DFT results

- Lu₂MgSe₄ (No. 10): perturbation theory for the dielectric response (r2SCAN) electronic dielectric constant used for the polaron calculation 6.51
- KSrP (No. 62): perturbation theory for the dielectric response (r2SCAN) electronic dielectric constant used for the polaron calculation 5.34
- CdIn₂Se₄ (No. 121): perturbation theory for the dielectric response (r2SCAN) electronic dielectric constant used for the polaron calculation 6.81
- LiZr2N3 (Immm): DFT (r2SCAN) electronic dielectric constant used for the polaron calculation 8.90, total (electronic + ionic) dielectric constant used for polaron modeling 55.6
- Rb3BP2 (C2/c): perturbation theory for the dielectric response (r2SCAN) electronic dielectric constant used for the polaron calculation 4.02
- NbOCl2 (C2): perturbation theory for the dielectric response (r2SCAN) electronic dielectric constant used for the polaron calculation 4.85
- LiBiSnI₆ (No. 149): perturbation theory for the dielectric response (r2SCAN) electronic dielectric constant used for the polaron calculation 7.19
- Zn₂AlAsSe₂ (No. 44): perturbation theory for the dielectric response (r2SCAN) electronic dielectric constant used for the polaron calculation 7.01